Rb3Na2I5 (Immm) | r2SCAN+D3(BJ)-ATM | directional harmonic mean hole mass ⟨1/mh*⟩⁻¹ 1.107 m_0